DFT results

bare zinc-blende ZnS(110), surface Zn atom (bonded to 3 S, and to O of the adsorbate; 0.3 Å below the adsorbate-free surface's top heavy atom) beside intact adsorbed acetylacetone (enol), surface concentration Γ = 0.82 nm⁻² by r2SCAN+rVV10 -> smallest bonded Zn–S distance 2.29 Å, largest bonded Zn–S distance 2.31 Å, zinc–oxygen bond distance to the adsorbate 2.13 Å